* CsFeGaF<sub>6</sub>(11-20) (space group P312), 8.1-Å-thick slab: r2SCAN+rVV10 (remark: doubtful: it includes the strain energy of another functional's geometry) surface energy 0.47 J/m2
* Cs<sub>2</sub>Al<sub>2</sub>P<sub>2</sub>S(010) (space group C2/m), 9.9-Å-thick slab: TM (remark: doubtful: it includes the strain energy of another functional's geometry) surface energy 0.51 J/m2